formula; system; functional; remark; result
(001)-oriented monoclinic ZrO2 after surface hydroxylation (7.5 × 10¹⁴ OH/cm² in bridging sites); "surface Zr atom (bonded to 6 O, and to O of the adsorbate; 1.1 Å below the adsorbate-free surface's top heavy atom) beside the adsorbed product of the step O-Hf(NMe2)3* + H2O → O-Hf(NMe2)2(OH)* + HNMe2 (earlier: Hf(NMe2)4 binds at O-H and loses NMe2 as HNMe2), adsorbate coverage of 0.93 per nm²"; PBEsol ΔSCF on r2SCAN+rVV10 geometries; "its lab check passed, but had no case like this; the product may have lower forms; less sure for a transition metal in a compound"; Zr 3d5/2 binding energy shift relative to the substrate peak -0.06 eV
bare TiN(100); "Zr atom (in C6H18N3Zr; bonded to 3 N, and to N of the surface) of the adsorbed product of the step Zr(NMe2)4 → Zr(NMe2)3* + NMe2*, coverage 0.86 per nm²"; PBEsol ΔSCF on r2SCAN+rVV10 geometries; "not checked against measurements; the program warned about the relaxation's electronic state; the product may have lower forms; less sure for a transition metal in a compound"; core-level Zr 3d5/2 binding-energy shift (relative to Zr bonded to 4 N in gaseous Zr(NMe2)4, after adding the adsorbate-free surface's work function) -2.14 eV
GaN(10-10) (clean surface); Zr atom (bonded to 4 Cl, and to 2 N of the surface) of intact adsorbed ZrCl4, adsorbate coverage of 1.01 per nm²; HSE06 ΔSCF on r2SCAN+rVV10 geometries; "not checked against measurements; less sure, as electrons probably drifted into a level that the hole pulls down; less sure for a transition metal in a compound"; EB(Zr 3d5/2) − EB(Zr 3d5/2 of Zr bonded to 4 Cl in gas-phase ZrCl4) -2.15 eV
hydroxylated β-Ga2O3(010) surface with 5.8 terminal and 5.8 bridging OH groups per nm²; "Zr atom (in C6H18N3Zr; bonded to 3 N, and to 4 O of the surface) of the adsorbed product of the step O-H* + Zr(NMe2)4 → O-Zr(NMe2)3* + HNMe2, adsorbate coverage of 0.73 per nm²"; HSE06 ΔSCF on r2SCAN+rVV10 geometries; "not checked against measurements; the product may have lower forms; less sure for a transition metal in a compound"; Zr 3d5/2 XPS binding-energy shift relative to Zr bonded to 4 N in gas-phase tetrakis(dimethylamino)zirconium 0.47 eV